Calculated properties

Formula  Space group  Case  Method  Remark  Result
(11-20)-oriented FeCo3Pd2 surface  P3m1  7.8 Å film  HSEsol  -  DOS near E_F (about ±0.2 eV) 0.245 states/eV per atom; spin polarization P close to the Fermi level 1.47 %; highest spin magnetic moment among all atomic sites 3.327 μB
(10-10)-oriented Mo2Zn surface  P-3m1  15.3 Å film  HSE06 hybrid DFT  -  DOS near E_F (about ±0.2 eV) 0.483 states/eV per atom
CaIrGa4  Pmma  (001) surface, 6.9 Å film  r2SCAN meta-GGA  -  DOS near E_F (about ±0.2 eV) 0.771 states/eV per atom
(11-20)-oriented Au3Ag2In4 surface  P3m1  9.0 Å film  HSE06 hybrid DFT  doubtful  DOS near E_F (about ±0.2 eV) 0.379 states/eV per atom
Mg3PtAl3Ge2  P-62m  -  DFT-LDA  -  DOS near E_F (about ±0.2 eV) 0.208 states/eV per atom
(10-10)-oriented ScZr8 surface  P6/mmm  14.9 Å film  GGA-PBEsol  -  DOS near E_F (about ±0.2 eV) 1.164 states/eV per atom
(0 1 0)-oriented TiRu6Al5 surface  Cmmm  19.0 Å film  GGA-PBEsol  -  DOS near E_F (about ±0.2 eV) 0.810 states/eV per atom
(11-20)-oriented SrAu2AgZn2 surface  P-3m1  6.7 Å film  DFT-LDA  doubtful  DOS near E_F (about ±0.2 eV) 0.244 states/eV per atom
(0 1 0)-oriented ScNiGe surface  Pnma  8.1 Å film  r2SCAN meta-GGA  -  DOS near E_F (about ±0.2 eV) 0.335 states/eV per atom
Hf6Sb2As  -  (10-10) film, about 13 Å thick (on the ordered crystal's own axes)  HSE06 hybrid DFT  -  DOS near E_F (about ±0.2 eV) 0.422 states/eV per atom
(1 0 0)-oriented CaAg2Zn2 surface  I4/mmm  4.1 Å film  HSE06 hybrid DFT  doubtful  DOS near E_F (about ±0.2 eV) 0.326 states/eV per atom
CaAg4Zn2  I4/mmm  -  vdW-DF-cx  -  DOS near E_F (about ±0.2 eV) 0.340 states/eV per atom
Ca2In3  Fdd2  (100) surface, 8.1 Å film  MS-PBEl  -  DOS near E_F (about ±0.2 eV) 0.574 states/eV per atom
Pd4Cu5  Immm  -  DFT-LDA  -  DOS near E_F (about ±0.2 eV) 0.525 states/eV per atom
TiTaNi2Si2  Amm2  -  MVS  -  DOS near E_F (about ±0.2 eV) 0.563 states/eV per atom
(1 1 0)-oriented AuCu4 surface  I4/mmm  5.8 Å film  DFT-LDA  -  DOS near E_F (about ±0.2 eV) 0.346 states/eV per atom